Calculated properties

a-Al2O3 with OH (reconstructed), recoil ejection of H from the surface, H knocked outward at 0° to the surface normal, no atom higher, 1 H-O bond to the substrate, 1.11 nm² supercell at 0 K
functional: RPBE on r²SCAN geometries
remark: not checked against measurements; a learned potential made the glass
frozen-atom removal energy (to take neutral H far away with every atom frozen): 5.23 eV

4H-SiC, vanadium-on-silicon substitution adjacent to a chlorine-on-carbon substitution, on the quasi-cubic site of C and the quasi-cubic site of Si, net spin 3 μB at charge +1 and 2 μB at charge 0
functional: HISS + one-dimensional multiphonon theory with HSE06 coupling
remark: the spin is unsure; a lower electronic state was found; near or past the s-wave limit, so it only shows fast capture; such values missed their lab check badly, and real capture can be far faster
direct multiphonon capture cross-section at 300 K (electron capture at charge +1): 1.5e-13 cm²

GaN, layered hexagonal, buckling suppressed by constraint, cation-site dopants Li (12.5%) and Ti (25%), fully relaxed Ga30Ti12Li6N48 supercell, one special quasi-random structure
functional: r²SCAN
remark: not checked against measurements
lattice constant a: 3.371 Å
lattice constant c: 4.505 Å

alpha-cristobalite SiO2 (101) surface, single silanol coverage 4.9 /nm², reaction O-Ni(C5H5)* + H2O → O-Ni(OH)* + CpH (co-reactant's ligand exchange; following O-H* + NiCp2 → O-Ni(C5H5)* + CpH; the grafted Ni is bonded to one O of the surface), 1.63 nm² simulation cell
functional: r²SCAN+rVV10
length of the new Ni-O bond in the product: 1.80 Å

Mo(110), with half a layer of O in threefold hollows (2×1), then modified (added Cl: 3.6 per nm²), recoil ejection of Cl from the surface, outermost Cl atom with 3 Cl-Mo bonds to the surface, recoil along the outward surface normal, 1.12 nm² cell, 0 K
functional: RPBE on r²SCAN geometries
remark: the same calculation in r2SCAN missed its lab check on differences between elements' cohesive energies
frozen-atom removal energy (to take neutral Cl far away with every atom frozen): 3.48 eV

Re adatom on a free-standing 1T-PtSe2 monolayer with a nearest-neighbour Se divacancy across the layer, one vacancy in the top and one in the bottom face, at its adsorption site
functional: r²SCAN+rVV10
remark: this method missed its lab check
distance from the sheet's mid-plane: 1.25 Å

a-In-Ga-O (cation ratio In:Ga = 1:5), Ga atom (bonded to 4 O; to 5 O without the defect; 2.13 Å from the defect) at an O vacancy (charge +2; the missing O was bonded to 3 Ga; nearest metals Ga at 2.1 Å, Ga at 2.3 Å, Ga at 2.7 Å, Ga at 2.7 Å and Ga at 3.8 Å)
functional: LAK on r²SCAN geometries
remark: such values missed their lab check; a learned potential made the glass
quadrupole coupling C_Q of ⁷¹Ga: -19.3 MHz

Al(111) with Ni in a quarter of its top layer
functional: r²SCAN+rVV10
remark: the clean slab's structure differs between functionals; the added element's arrangement is assumed
work function: 4.1 eV